Formula  Case  Functional  Remark  Result
prereaction complex for gas-phase formation of SiBr3NHNH2 and HBr from SiBr4 and N2H4 by protonolysis  singlet state  ωB97X-D3(BJ)  -  Si-Br distance (bond that the reaction breaks) 2.25 Å; Si-Br Mayer bond order (bond that the reaction breaks) 1.10; H-N distance (bond that the reaction breaks) 1.02 Å; H-N Mayer bond order (bond that the reaction breaks) 0.97; Si-N distance (bond that the reaction forms) 2.04 Å; Si-N Mayer bond order (bond that the reaction forms) 0.72
gaseous SiBr2⁻  doublet, anion of: dibromosilylene  ωB97X-D3(BJ)  -  Si-Br distance (center to ligand) 2.378 Å; Br-Si-Br angle 98 degrees
gaseous SiBr(NMe2)3⁻  doublet, anion of: bromotris(dimethylamino)silane  ωB97X-D3(BJ)  the ion is at best metastable  Si-Br distance 3.017 Å; shortest Si-N distance (center to ligand) 1.751 Å; longest Si-N distance (center to ligand) 1.768 Å; smallest Br-Si-N angle 88 degrees; largest Br-Si-N angle 146 degrees; smallest N-Si-N angle 101 degrees
the transition state of the gas-phase reaction MoO2Br2 + SiCl(OSiH3)3 → MoO2BrCl + SiBr(OSiH3)3  singlet path; second reactant: a molecular model of a chloride; surface modeled: silica  ωB97X-D3(BJ)  -  Si-Br distance (forming bond) 2.50 Å; Si-Br Mayer bond order (forming bond) 0.62
the intermediate in the aqueous cleavage of the Si-Br bond of Si(SiH3)3-Br (a cluster model of silicon after a halogen's etch) by HF2⁻  3 further explicit waters, etchant at 1 mol/L, associative path; at this point: adduct  B3LYP-D4/C-PCM  -  Si-Br distance (bond to the leaving group) 2.877 Å; Si-F distance (new bond) 1.745 Å; angle between the new bond and the bond to the leaving group 180 degrees
vapor-phase ligand metathesis of SiBr4 with AlH3 giving SiHBr3 and AlH2Br  -  ωB97X-D3(BJ)  -  Si-Br distance (reacting bond in the first reactant) 2.18 Å; Si-Br Mayer bond order (reacting bond in the first reactant) 1.26; Hirshfeld charge on the Si in the first reactant 0.25 e; Al-H distance (reacting bond in the second reactant) 1.59 Å; Al-H Mayer bond order (reacting bond in the second reactant) 0.95; Hirshfeld charge on the Al in the second reactant 0.49 e
second transition state in the aqueous cleavage of the Si-Br bond of Si(SiH3)3-Br (a cluster model of silicon after a halogen's etch) by water  3 further explicit waters, in pure water, associative path; at this point: Si-Br breaks and H transfer  B3LYP-D4/C-PCM  -  Si-Br distance (bond to the leaving group) 3.057 Å; magnitude of the imaginary frequency 326 cm-1
the second transition state in the aqueous cleavage of the Si-Br bond of Si(SiH3)3-Br (a cluster model of silicon after a halogen's etch) by water (helped by HF)  3 further explicit waters, etchant at 1 mol/L, associative path; at this point: Si-Br breaks and 2 H transfers  B3LYP-D4/C-PCM  -  Si-Br distance (bond to the leaving group) 3.010 Å; magnitude of the imaginary frequency 470 cm-1